PBEsol gives the band of the bend of OH bonded to Hf and Si (one mode per cell) at the reacting site after the step O-H* + HfCl4 → O-HfCl3* + HCl on OH/H-terminated Si(100)-(2×1) (one of each per dimer, all OH on the same side of the dimer row) (1.2 nm² supercell) (remark: not checked against measurements; the product may have lower forms) an infrared intensity (per cell, field normal to the surface) of 130 km/mol.
r2SCAN+rVV10 gives the band of the rock of CH3 bonded to Si (the highest in wavenumber of 3 such; 2 modes per cell) at the reacting site after the step O-H* + SiMe3(NMe2) → O-SiMe2(NMe2)* + CH4 on amorphous SiO2 surface carrying 4.1 × 10¹⁴ OH/cm² (1.5 nm² supercell) (remark: not checked against measurements; one small patch, and a learned potential made the glass; noisy force constants; the product may have lower forms) an infrared intensity (per cell, field normal to the surface) of 30 km/mol.